Simulation summary

We ran PET-OMat-S (machine-learned potential) on a V_Ga⁰ center in LiCuGa2S4 in I-42m, tetragonal (32-site supercell, all Δμ = 0 relative to the elemental phases) and found that its formation energy is 4.22 eV.
We ran r2SCAN meta-GGA on a V_Si⁰ center (5-fold site) in LaIrSi3 in I4mm, tetragonal (45-site supercell, all Δμ = 0 relative to the elemental phases) and found that its formation energy is 1.89 eV.